Calculated properties

r²SCAN+U predicts that orthorhombic ZnNiMnO₄ (Imma) has a compression modulus of 183 GPa. DFT (r2SCAN) gives orthorhombic CsRbP₂S₆ (Pmmn) a computed Eg of 2.16 eV. DFT (r2SCAN) gives HfW2O6 (Pbcn) a calculated density of 10.40 g/cc, an E_hull (compound itself excluded from the hull) of 170 meV atom⁻¹, an E_coh of 6.87 eV/atom and a density of states at the Fermi energy of 0.05 per eV per atom. DFT (r2SCAN) gives interstitial H in Ru2Al2Si (I4mm) a binding energy of a single interstitial H atom of -1.01 eV, a partial atomic volume of a single added H atom of 4.7 Å³ and a ΔM_tot of the cell on adding one H atom of 1.03 μB.